DFT results

amorphous SiO2 with 4.1 F per nm², etch step (*O)SiF3 + HCl(g) → *OH + SiClF3(g) (HCl breaking the last Si-O back bond; once the site has reacted with 2 HF), at the Si that starts bonded to F at 1.56, F at 1.57, F at 1.57 and O at 1.60 Å, whose 1.60 Å bond breaks, 1.45 nm² cell
functional: HSE06-D3(BJ)//r2SCAN+rVV10
remark: not checked against measurements; one patch of a glass that a learned potential made; one site of one small amorphous model; the surface is metastable, as it has a lower form
binding energy of the reactant to the surface (negative if bound): -0.23 eV
reaction energy ΔEr (free reactants → free products): 0.51 eV
reaction energy ΔEr (free reactants to adsorbed products, desorption excluded): 0.12 eV
desorption energy of the gas-phase product: 0.39 eV